formula & symmetry & case & functional & remark & result \\
\hline
ordered Mg$_{0.25}$Hg$_{0.25}$Zn$_{0.5}$Te (11$\bar{2}$0) & P3m1 & 11.0 Å film & GGA-PBEsol & - & EA 3.78 eV \\
ZrTiMoCu & F$\bar{4}$3m & - & optB88-vdW & - & D(E) averaged from about 0.4 eV below to about 0.4 eV above E$_{F}$ 0.779 states/eV per atom \\
Y$_{2}$PtSi$_{3}$ & P6/mmm & Co on the Pt site, 1 in 4 & HSE & doubtful: it includes the strain energy of another functional's geometry & substitutional energy 2.26 eV \\
ordered Hf$_{0.6}$Zr$_{0.4}$Se$_{1.2}$Te$_{0.8}$ & P3m1 & - & OFR2 & - & D(E) averaged from about 0.4 eV below to about 0.4 eV above E$_{F}$ 0.226 states/eV per atom \\
LuH$_{2}$O$_{2}$Cl & Pnma & N on the O site (site 2 of 2), 12.5% N & SCAN+rVV10 & - & total magnetization of the cell 1.003 μ_B; largest local magnetic moment (spin contribution) 0.536 μ_B \\
V$_{2}$CAs$_{2}$ & R$\bar{3}$m & sheet, 2 layers & DFT-LDA & - & work function Φ 5.33 eV \\
LaPdAg2In4 & R-3m & (10-10) surface, 4.0 Å film & HSE & - & D(E) averaged from about 0.2 eV below to about 0.2 eV above E$_{F}$ 0.626 states/eV per atom \\
Ni$_{5}$AuSn$_{2}$ & Ama2 & neutral antisite Sn on the Au sublattice, 48-atom cell & vdW-DF2 & - & D(E) averaged from about 0.4 eV below to about 0.4 eV above E$_{F}$ 0.641 states/eV per atom \\